Simulation summary

Q: What does HSE06 give for Hg1 Mo2 Te4 (space group R-3m)?
A: The calculated Eg^dir is 1.48 eV.

Q: What does HSE06 give for Ba3 Hf2 O7 (space group I4/mmm)?
A: The calculated Eg^dir is 5.30 eV.

Task: estimate the HSE06 result for Mg1 N2 W1 (space group P63/mmc).
Answer: calculated Eg^dir 2.41 eV

Task: estimate the HSE06 result for Ca1 Lu2 O4 (space group Fd-3m).
Answer: calculated Eg^dir 5.53 eV and calculated energy gap including spin-orbit interaction 5.42 eV

Task: estimate the HSE06 result for Ag2ThF6 (space group P-62m).
Answer: calculated Eg^dir 4.53 eV and calculated energy gap including spin-orbit interaction 4.32 eV

Task: estimate the HSE06 result for K2 S3 Se3 W6 (space group P-3).
Answer: calculated Eg^dir 0.30 eV

Task: estimate the PBEsol result for LaBi3O6 (space group Ia-3).
Answer: calculated Eg^dir 2.80 eV

Q: What does HSE06 give for Dy(CN2)F (space group Cmcm) (remark: 4f levels left out)?
A: The calculated Eg^dir is 4.08 eV and the calculated energy gap including spin-orbit interaction is 4.06 eV.